Computed values

SevenNet-l3i5+D3(BJ) (machine-learned potential) run on CaLa2O4 in Fd-3m finished: lowest q = 0 optical phonon frequency ν_opt (minus sign if imaginary) = 47.60 cm-1
PET-OMat-S (machine-learned potential) run on half-Heusler ZrCoAs finished: lowest q = 0 optical phonon frequency ν_opt (minus sign if imaginary) = 209.8 cm-1, lattice thermal conductivity at room temperature, averaged over x, y and z = 18.42 W/mK, lattice thermal conductivity (κ_xx + κ_yy + κ_zz)/3 at room temperature with one isotope per element = 18.98 W/mK
HISS run on cassiterite (SnO₂), [001]–[110] shear strain: +2.4% finished: lowest q = 0 optical phonon frequency ν_opt (minus sign if imaginary) = 139.5 cm-1
SevenNet-0 (machine-learned potential) run on orthorhombic Cu1 O3 Sr2 in Immm, No. 71, +2.4% biaxial strain parallel to (001), zero out-of-plane strain finished: lowest q = 0 optical phonon frequency ν_opt (minus sign if imaginary) = 98.59 cm-1
PET-OMAD-S (machine-learned potential) run on tetragonal Al1 As1 In4 P4 in I4̄m2, No. 119 finished: lowest q = 0 optical phonon frequency ν_opt (minus sign if imaginary) = 47.35 cm-1
hybrid DFT (HSE06) run on tetragonal Ge3 Ni2 Pt1 in P4/mmm, No. 123 finished: lowest q = 0 optical phonon frequency ν_opt (minus sign if imaginary) = 30.25 cm-1
hybrid DFT (HSE06) run on orthorhombic B1 Co1 in Pnma, No. 62, (001) plane strained biaxially by +1.6% finished: lowest q = 0 optical phonon frequency ν_opt (minus sign if imaginary) = 179.7 cm-1
DFT-PBEsol run on rhombohedral Bi1 Mg2 N1 in R3̄m, No. 166 finished: lowest q = 0 optical phonon frequency ν_opt (minus sign if imaginary) = 44.88 cm-1